formula, system, theory, remark, infrared intensity per cell for polarization perpendicular to the surface [km/mol]
diamond (111) face with all top-layer carbon atoms singly terminated by hydrogen, "band of the C-H stretch of CH bonded to three C (5 modes per cell) at the reacting site before the step C-H* + MoO2Cl2 → C-MoO2Cl* + HCl, 0.9 nm² cell", rev-vdW-DF2, not checked against measurements, 65